According to PBE, rhombohedral RhCo3Si4 [R3, #146] (+2.4% biaxial strain in the (0001) plane, other dimensions held) has an energy relative to the unstrained cell of 18.20 meV/atom and a mean in-plane stress, positive in tension of 10.13 GPa.
At the PET-OMAD-S (machine-learned potential) level, TiTaMo4 [P2/m] (+1.5% biaxial strain in the (001) plane) shows an energy relative to the unstrained cell of 6.229 meV/atom and a mean in-plane stress, positive in tension of 4.303 GPa.
According to Tersoff (force field), trigonal Ge5Si7 [P3m1, #156] (-1.5% biaxial strain in the (10-10) plane, other dimensions held) has an energy relative to the unstrained cell of 6.549 meV/atom and a mean in-plane stress, positive in tension of -3.433 GPa.
At the SevenNet-l3i5+D3(BJ) (machine-learned potential) level, rhombohedral ordered AlP0.5As0.5 [R3m, #160] (+1.5% uniaxial strain along [11-20], other dimensions held) shows an energy relative to the unstrained cell of 2.183 meV/atom and a uniaxial stress, positive in tension of 2.153 GPa.
At the SevenNet-0 (machine-learned potential) level, MnP-type nickel monosilicide [Pnma, #62] (+1% uniaxial strain along [010]) shows an energy relative to the unstrained cell of 0.096 meV/atom and a uniaxial stress, positive in tension of 0.261 GPa.
At the rev-vdW-DF2 level, monoclinic PtPdSe4 [P21/c, #14] (+2% uniaxial strain along [001]) shows an energy relative to the unstrained cell of 3.894 meV/atom and a uniaxial stress, positive in tension of 2.698 GPa.
At the SevenNet-l3i5 (machine-learned potential) level, tetragonal tungsten trioxide [P4/nmm, #129] (-1% biaxial strain in the (110) plane) shows an energy relative to the unstrained cell of 4.681 meV/atom and a mean in-plane stress, positive in tension of -5.391 GPa.
According to MACE-MPA-0 (machine-learned potential), AgSeVO5 [Pbcm] (+0.75% biaxial strain in the (100) plane) has an energy relative to the unstrained cell of 0.584 meV/atom and a mean in-plane stress, positive in tension of 0.861 GPa.
According to PBEsol, cubic TiNbCo4 [F-43m, #216] (+1.2% biaxial strain in the (111) plane) (remark: doubtful) has an energy relative to the unstrained cell of 4.351 meV/atom.
At the GFN1-xTB (tight binding) level, In3GaN4 [P3m1] (+1% biaxial strain in the (0001) plane) shows an energy relative to the unstrained cell of 1.410 meV/atom and a mean in-plane stress, positive in tension of 1.384 GPa.
At the PBE level, monoclinic Pb3Ti2SnO9 [Cm, #8] (-1% uniaxial strain along [001]) shows an energy relative to the unstrained cell of 0.469 meV/atom and a uniaxial stress, positive in tension of -0.804 GPa.
At the r²SCAN level, Ni4Si3Ge [Pm] (-3.6% biaxial strain in the (010) plane) (remark: doubtful) shows an energy relative to the unstrained cell of 18.23 meV/atom.
At the revPBE+D3(BJ) level, SrHgPBr [Pmm2] (-1% uniaxial strain along [010]) shows an energy relative to the unstrained cell of 0.378 meV/atom and a uniaxial stress, positive in tension of -0.418 GPa.
According to MEAM (force field), trigonal Co3Pd [P-3m1, #164] (+3% uniaxial strain along [0001], other dimensions held) has an energy relative to the unstrained cell of 11.72 meV/atom and a uniaxial stress, positive in tension of 9.869 GPa.
At the PBEsol level, CsSnBrI2 perovskite [P4/mmm] (-1.5% biaxial strain in the (001) plane) (remark: doubtful) shows an energy relative to the unstrained cell of 3.345 meV/atom.
According to MACE-MPA-0 (machine-learned potential), monoclinic Bi3Sb [Pm, #6] (+2.25% uniaxial strain along [001], other dimensions held) has an energy relative to the unstrained cell of 3.288 meV/atom and a uniaxial stress, positive in tension of 1.249 GPa.
According to SevenNet-l3i5 (machine-learned potential), RbW2O6 [Fm-3m] (+3% biaxial strain in the (001) plane) has an energy relative to the unstrained cell of 32.71 meV/atom and a mean in-plane stress, positive in tension of 11.62 GPa.
According to MACE-MPA-0 (machine-learned potential), rhombohedral ordered In1.5Al0.5O3 [R3, #146] (+2.4% biaxial strain in the (0001) plane) has an energy relative to the unstrained cell of 14.32 meV/atom and a mean in-plane stress, positive in tension of 7.852 GPa.
At the PBE level, orthorhombic Ba2Sr2MoRuO8 [Amm2, #38] (-2% biaxial strain in the (001) plane) shows an energy relative to the unstrained cell of 11.62 meV/atom and a mean in-plane stress, positive in tension of -6.564 GPa.
At the PET-OMAD-S (machine-learned potential) level, monoclinic TaTiRe2 [P2/m, #10] (-0.5% biaxial strain in the (001) plane) shows an energy relative to the unstrained cell of 0.759 meV/atom and a mean in-plane stress, positive in tension of -1.596 GPa.
At the PBEsol level, orthorhombic La2TiO5 (-2% biaxial strain in the (010) plane) shows an energy relative to the unstrained cell of 6.870 meV/atom and a mean in-plane stress, positive in tension of -3.601 GPa.
According to PET-OMat-S (machine-learned potential), orthorhombic ZrFe6Si6 [Cmmm, #65] (+2.25% uniaxial strain along [1-100], other dimensions held) has an energy relative to the unstrained cell of 5.168 meV/atom and a uniaxial stress, positive in tension of 5.818 GPa.
At the PET-OMat-S (machine-learned potential) level, tetragonal Na2TaNbO6 [P4/mmm, #123] (-3% uniaxial strain along [100]) shows an energy relative to the unstrained cell of 15.75 meV/atom and a uniaxial stress, positive in tension of -13.77 GPa.
At the PET-OMat-S (machine-learned potential) level, rhombohedral ordered Mg0.5Zn0.5O [R-3m, #166] (+3% uniaxial strain along [11-20]) shows an energy relative to the unstrained cell of 5.592 meV/atom and a uniaxial stress, positive in tension of 5.922 GPa.
At the PBE level, orthorhombic Pt2NiAg2Cu7 [Pmmm, #47] (-1.2% biaxial strain in the (001) plane) shows an energy relative to the unstrained cell of 1.640 meV/atom and a mean in-plane stress, positive in tension of -1.539 GPa.
At the PET-MAD-S 1.6+D3(BJ) (machine-learned potential) level, trigonal ordered Hf0.5Zr0.5S2 [P-3m1, #164] (+2.4% biaxial strain in the (0001) plane) shows an energy relative to the unstrained cell of 12.42 meV/atom and a mean in-plane stress, positive in tension of 3.585 GPa.
At the CHGNet 0.3.0 (machine-learned potential) level, BaCu2O2 [I41/amd] (-4.5% biaxial strain in the (100) plane, other dimensions held) shows an energy relative to the unstrained cell of 43.73 meV/atom and a mean in-plane stress, positive in tension of -10.99 GPa.
According to PBEsol, K2TaVO6 [Amm2] (-0.75% biaxial strain in the (001) plane) has an energy relative to the unstrained cell of 1.380 meV/atom and a mean in-plane stress, positive in tension of -2.435 GPa.
According to PBEsol, trigonal AgIn [P3m1, #156] (+1.6% biaxial strain in the (0001) plane) has an energy relative to the unstrained cell of 2.325 meV/atom and a mean in-plane stress, positive in tension of 1.135 GPa.
According to PET-OMAD-S (machine-learned potential), HfZrSi2O8 [I-4m2] (-4.5% biaxial strain in the (001) plane) has an energy relative to the unstrained cell of 58.77 meV/atom and a mean in-plane stress, positive in tension of -20.82 GPa.
At the PBEsol level, hexagonal zinc telluride [P63mc, #186] (+1% uniaxial strain along [0001]) shows an energy relative to the unstrained cell of 0.604 meV/atom and a uniaxial stress, positive in tension of 0.847 GPa.
According to r²SCAN, Ga5AlAs6 [R3] (+1.2% biaxial strain in the (0001) plane) has an energy relative to the unstrained cell of 3.518 meV/atom and a mean in-plane stress, positive in tension of 2.017 GPa.